Calculations on Ga2SSe2 (space group Cm) (-4.5% biaxial strain in the (100) plane) with rVV10 yield a calculated band-gap energy of 0.48 eV.

Calculations on magnesium oxide (MgO2) (space group Immm) with PBEsol yield a static dielectric constant ε_0 of 10.8.

Calculations on Ag2S2SnTe (space group Imm2) with r2SCAN yield an a-axis length of 4.312 Å, a length of lattice vector b of 12.43 Å, a unit-cell parameter c of 6.105 Å, a density of 5.340 g/cm^3 and a nearest-neighbor distance averaged over all atoms of 2.514 Å.

With HSE06+BSE, we obtain for Cl6Rb2S (space group Fm-3m) (on the lattice of Rb2SeCl6) a binding energy of the first direct exciton of 1.186 eV and an excitation energy of the lowest-lying bright excitonic state of 2.374 eV.

Calculations on Al6As5P (space group C222) with r2SCAN yield an atomic volume of 22.5 Å3/atom.

Calculations on AcTlSe2 (space group R-3m) with r2SCAN yield an a-axis length of 4.568 Å, a unit-cell parameter c of 22.98 Å, a density of 7.072 g/cm^3 and a nearest-neighbor distance averaged over all atoms of 3.195 Å.

With MACE-MPA-0 (machine-learned potential), we obtain for silver indium ruthenium hydride (AgInRuH6) (space group P312) an atomic volume of 10.2 Å3/atom.

Calculations on silver mercury iodide (Ag2HgI4) (space group I-42m) with PBEsol yield a ΔE_f of -0.42 eV per atom.

Calculations on WNi4Cu (space group F-43m) with r2SCAN yield a calculated band-gap energy of 0.00 eV.

With r2SCANh+SOC, we obtain for LaVO4 (space group I41/a) (at 1.5 GPa) a calculated min. direct gap of 4.502 eV.

With PET-OMat-S (machine-learned potential), we obtain for Al4Ga2N5P (space group P3m1) (+1.5% biaxial strain in the (11-20) plane) (remark: without LO-TO splitting) a highest-frequency Γ mode without LO–TO splitting of 772 cm^-1.

With BEEF-vdW, we obtain for Sr2AgMg (space group Amm2) (on the lattice of Sr2AgZn) a density of electronic states g(E) within roughly 0.2 eV on either side of the Fermi level of 0.753 states/eV per atom and a mean magnitude of the group velocity on the Fermi surface of 4.163 10⁵ m/s.